* orthorhombic BiAg₂Sb (Pma2), 2/2 superlattice: DFT (r2SCAN) cell volume per atom 24.0 Å^3/atom
* tetragonal AuTaZr₂ (P4/mmm): TPSS near-Fermi-level density of states (DOS, window half-width ≈ 0.4 eV) 1.034 states/eV per atom
* CoSe, two-dimensional crystal, bilayer, 0° twist, Se atop Se: HSEsol vacuum work function 4.68 eV
* tetragonal ordered Cr₂Mn₃Al₀.₅In₀.₅ (P4/mmm), 1/1 superlattice: DFT (r2SCAN) formation energy 0.28 eV per atom
* orthorhombic VTaTiZrN₂ (Pma2), 2/2 superlattice: DFT (PBEsol) formation energy -1.28 eV per atom
* NaLiCa2Cl6 (R3), 1 + 1 superlattice: DFT (r2SCAN) electron effective mass m* 0.44 mₑ
* trigonal Au₂KFrTe₂ (P3̄m1): MS-B86bl cell volume per atom 35.8 Å^3/atom
* cubic ordered CsSn₀.₅Ge₀.₅I₃ (Fm3̄m), 1/1 superlattice: DFT (PBEsol) density ρ 4.712 g/cm³, average nearest-neighbor distance 3.200 Å, lattice parameter along the a axis 11.98 Å, average distance from Ge to its 3 nearest neighbors 2.924 Å, average distance from Sn to its 3 nearest neighbors 3.064 Å
* monoclinic PtNiCoFe (Pm), 2/2 superlattice: PET-OMat-S (machine-learned potential) bulk modulus 136 GPa
* tetragonal Cu₆PdLi (P4/mmm), 1/1 superlattice: HSE03+SOC theoretical band gap Eg 0.00 eV
* tetragonal Ga₂Al₂Co₃Mn (P4mm), 2/2 superlattice: PET-OMat-S (machine-learned potential) Voigt–Reuss–Hill shear modulus 74.30 GPa, Hill-averaged Young's modulus 192.5 GPa, highest Gamma-point phonon wavenumber of the calculated cell 372.2 cm-1, Poisson's ratio (Voigt–Reuss–Hill average) 0.295, isotropic aggregate VP 5.933 km/s, vt (polycrystal) 3.197 km/s
* tetragonal Ni₄Fe (I4/m): MS0 net magnetic moment μ 1.18 μB/atom; vs observed: Ni4Fe (fcc, Fm-3m): saturation moment per atom = 1 μB (0 K)
* tetragonal Ga₃PtCo₂ (P4/mmm): DFT (PBEsol) formation energy -0.39 eV per atom
* NiTe, two-dimensional crystal: rVV10 near-Fermi-level density of states (DOS, window half-width ≈ 0.2 eV) 0.977 states/eV per atom
* tetragonal GaCo₃ (I4/mmm): MS-PBEl (remark: doubtful: it includes the strain energy of another functional's geometry) formation energy -0.18 eV per atom
* Cd2In2BiSbSe2 (Pm), 1 + 1 superlattice: hybrid DFT (HSE06) (remark: doubtful: it includes the strain energy of another functional's geometry) formation energy -0.41 eV per atom
* AlGaN2 (P3m1), 3 + 3 superlattice: DFT (PBEsol) cell volume per atom 10.9 Å^3/atom
* orthorhombic YCd₅ (Cmmm): PET-OMat-S (machine-learned potential) cell volume per atom 23.7 Å^3/atom
* monoclinic MgAgCaSr (Pm), 1/1 superlattice: DFT (r2SCAN) cell volume per atom 32.7 Å^3/atom
* monoclinic BiSr₄SbBr₂ (P2/m), 1/1 superlattice: DFT (PBEsol) formation energy -1.46 eV per atom
* cubic ordered Mg₀.₇₅Zn₀.₂₅Se (P4̄3m): PBEsol+D3(BJ) hole effective mass (harmonic mean over directions) 0.400 mₑ
* tetragonal NbTaS (P4mm), 1/1 superlattice: r2SCAN+D3(BJ) cell volume per atom 16.8 Å^3/atom
* tetragonal Al₄In₂YGd (P4/mmm), 1/1 superlattice: PET-OMat-S (machine-learned potential) bulk modulus 64 GPa
* trigonal Ti₃Zr₃CN₂ (P31m), 1/1 superlattice: WC (remark: doubtful) net magnetic moment μ 0.08 μB/atom
* tetragonal CoFe₂Cr (I4̄m2): DFT (PBEsol) (remark: doubtful) near-Fermi-level density of states (DOS, window half-width ≈ 0.4 eV) 1.335 states/eV per atom, spin polarisation in the vicinity of the Fermi level -4.23 %, largest single-site spin moment (m_max) 0.819 μ_B
* In2SeS, sheet, two layers, parallel, S over a hollow: r2SCAN+rVV10 (remark: doubtful) conduction band minimum below the vacuum level 4.40 eV
* rutile RuO₂: MACE-MPA-0 (machine-learned potential) formation energy -1.17 eV per atom; vs observed: formation enthalpy = -305 kJ/mol (tetragonal, 298 K)
* monoclinic ScCdMgN (P2/c), 2/2 superlattice: r2SCAN+D3(BJ) near-Fermi-level density of states (DOS, window half-width ≈ 0.4 eV) 0.576 states/eV per atom
* monoclinic ordered CsAuTe₀.₅Se₀.₅ (C2/m), 2/2 superlattice: hybrid DFT (HSE06) theoretical band gap Eg 2.55 eV
* VSe₂H, two-dimensional crystal: HISS theoretical band gap Eg 2.48 eV
* hexagonal InTi₃Zr₃Hf (P6̄m2), 1/1 superlattice: mBEEF (remark: doubtful: it includes the strain energy of another functional's geometry) formation energy -0.03 eV per atom
* tetragonal ordered LaZr₀.₅Ti₀.₅Ge (P4̄m2): BEEF-vdW near-Fermi-level density of states (DOS, window half-width ≈ 0.4 eV) 1.314 states/eV per atom